A defect pair of a N vacancy and a Sc atom occupying an Al lattice site in aluminum nitride (charge -1, spin 1, about Cs symmetry, nucleus: Sc with 3 N at 2.11 to 2.16 Å, part of the defect and with the most spin) was studied in r²SCAN on HSE06 geometries (remark: not checked against measurements), where its quadrupole coupling eQVzz/h of ⁴⁵Sc equals 12.1 MHz. Within r²SCAN on HSE06 geometries, a defect pair of a Sn atom occupying a Hf lattice site and a Sc atom occupying a Hf lattice site in monoclinic hafnium oxide [P2<sub>1</sub>/c] (charge 0, spin 1/2, about C1 symmetry, nucleus: Sc with 7 O at 2.05 to 2.34 Å, part of the defect, 2.19 Å from the atom with the most spin) (remark: not checked against measurements) is found to have a quadrupole coupling eQVzz/h of ⁴⁵Sc of -15.5 MHz. A Sc atom occupying a Si lattice site in sinoite (disilicon dinitride oxide) (charge 0, spin 1/2, about C1 symmetry, nucleus: Sc with 1 O at 1.87 Å and 4 N at 1.98 to 2.86 Å, part of the defect, 2.19 Å from the atom with the most spin) was studied in PBEsol on HSE06 geometries (remark: not checked against measurements), where its quadrupole coupling eQVzz/h of ⁴⁵Sc equals -51.2 MHz.